First-principles data

formula, symmetry, case, theory, result, experimental value
rhombohedral Pb3Hg2Se5, "R3m, no. 160", -, PBEsol, calculated direct band gap 0.561 eV, -
triclinic C2INO, "P-1, no. 2", at 2 GPa, HSE06+D3, calculated direct band gap 2.769 eV, -
rhombohedral CsRbPdH2, "R3m, no. 160", -, HSE06, calculated direct band gap 2.783 eV, -
orthorhombic BeZnS2, "Pmc21, no. 26", -, HSE06, calculated direct band gap 4.447 eV, -
rhombohedral In3Al2P3Sb2, "R3m, no. 160", on the lattice of In3Al2As3Sb2, HISS, calculated direct band gap 0.347 eV, -
Cd7Se3Te4, R3m, -, HSE06, calculated direct band gap 0.998 eV; hole conductivity effective mass (directional harmonic mean) 0.291 mₑ, -
cubic YPdAs, "F-43m, no. 216", -, HSE06, calculated direct band gap 0.877 eV; hole conductivity effective mass (directional harmonic mean) 0.129 mₑ, -
rhombohedral SiCl3, "R-3, no. 148", -, LAK, calculated direct band gap 6.020 eV, -
tetragonal Br, "I4/m, no. 87", -, HISS, calculated direct band gap 3.494 eV, -
rhombohedral CsGeF3, "R3c, no. 161", -, DD-r2SCANH+SOC, calculated direct band gap 7.803 eV, -
rhombohedral KTaF6, "R-3m, no. 166", -, GW (G0W0@HSE06), calculated direct band gap 11.38 eV, -
monoclinic Be2ZnSe3, "Cc, no. 9", +3.6% biaxial strain in the (001) plane, rSCAN, calculated direct band gap 3.003 eV, -
trigonal HgPbS, "P3m1, no. 156", -, r2SCAN, calculated direct band gap 1.370 eV, -
MgBi2O6, P42/mnm, -, HSE06, calculated direct band gap 1.041 eV, "band gap = 1.8 eV (approximate, n-type conducting)"
BaY2O4, Fd-3m, -, revM11, calculated direct band gap 10.34 eV, -
trigonal Sr2NH, "P-3m1, no. 164", on the lattice of Ba2NH, WC+SOC, calculated direct band gap 1.814 eV, -